Calculated properties

- Sc2Ag2C [R-3m]: PET-OMat-S (machine-learned potential) formation energy -0.3 eV per atom
- ordered Cd0.75Zn0.25Se [P3m1]: DFT (LDA) formation energy -0.5 eV per atom
- Ca2SnP2 [Cmc2_1]: DFT-PBEsol formation energy -0.8 eV per atom
- Ta2Hf2Ru [I4/mmm]: MACE-MPA-0 (machine-learned potential) formation energy -0.2 eV per atom
- SrLa2TiO6 [R-3]: DFT-r2SCAN formation energy -3.5 eV per atom
- ZnInGaS3Te [P1]: DFT-PBEsol formation energy -0.6 eV per atom
- BeHgS2 [R3m]: PET-OMAD-S (machine-learned potential) formation energy -0.5 eV per atom
- Mn3Ga [Fm-3m]: DFT-r2SCAN (remark: not the ground state) formation energy 0.0 eV per atom
- CaMgZn [I4mm]: DFT (LDA) formation energy -0.2 eV per atom
- TaRhIrAl [Pmmm]: DFT (LDA) formation energy -0.6 eV per atom
- ordered Si0.5Ge0.375Sn0.125 [Pm]: r²SCAN+SOC formation energy 0.1 eV per atom
- LaAlO3 [Imma]: DFT (LDA) (remark: doubtful: it includes the strain energy of another functional's geometry) formation energy -3.8 eV per atom [experiment: La2Al2O6 (R-3c): formation enthalpy -3588 kJ/mol (298 K)]
- Ca2AuO2Cl [R-3m]: DFT-r2SCAN formation energy -2.4 eV per atom
- Mn4Pd3Fe [P4/mmm]: DFT-HSE06 formation energy -0.4 eV per atom
- LiGaGeSeS3 [P1]: DFT (LDA) (remark: doubtful: it includes the strain energy of another functional's geometry) formation energy -0.7 eV per atom
- ZrAlC [P4/nmm]: AM05 (remark: doubtful: it includes the strain energy of another functional's geometry) formation energy -0.6 eV per atom
- ordered In0.5Ga1.5S2Te [P1]: SCAN+rVV10 formation energy -0.6 eV per atom
- BaAgSn [P-6m2]: SevenNet-0 (machine-learned potential) (remark: doubtful: it relaxed to a cell whose proportions differ from the given one's by over 8%) formation energy -0.6 eV per atom
- FrAgHgS2 [I-4m2]: DFT-PBEsol formation energy -0.5 eV per atom
- TaNb3Au6 [Amm2]: DFT-HSE06 formation energy -0.1 eV per atom
- IrCuZn4Si2 [P-6m2]: DFT-HSE06 (remark: doubtful: it includes the strain energy of another functional's geometry) formation energy -0.2 eV per atom
- FeScF6 [R-3]: DFT-HSE06 (remark: doubtful) formation energy -3.4 eV per atom
- ordered Hg0.25Cd0.75S0.25Se0.75 [Cm]: SevenNet-0 (machine-learned potential) formation energy -0.5 eV per atom
- Ta6Mn4CoPd [I4/mmm]: BLYP (remark: doubtful: it includes the strain energy of another functional's geometry) formation energy -0.1 eV per atom
- ScSnIO6 [P312]: WC (remark: doubtful: it relaxed to a cell whose proportions differ from the given one's by over 8%) formation energy -1.7 eV per atom
- Al4AuCu [I422]: DFT-HSE06 formation energy -0.2 eV per atom
- W2IrPt [P4/mmm]: DFT-HSE06 (remark: doubtful: it includes the strain energy of another functional's geometry) formation energy -0.3 eV per atom
- NaClF6 [R-3]: PET-MAD-S 1.6 (machine-learned potential) formation energy -1.2 eV per atom
- In3Al3As5Sb [Cm]: DFT-r2SCAN formation energy -0.4 eV per atom
- ZrAu4Ag [C2/m]: AM05 formation energy -0.3 eV per atom
- Ti2PtS4Se2 [P3m1]: rSCAN (remark: doubtful: it includes the strain energy of another functional's geometry) formation energy -1.1 eV per atom
- TiNbGa2 [P4/mmm]: DFT-PBEsol formation energy -0.4 eV per atom